crystal, symmetry, method, heat of formation [eV per atom]
trigonal GaAuY2O5, P31m, DFT (r2SCAN), -2.7
Re3N, P63/mmc, DFT (r2SCAN), 0.0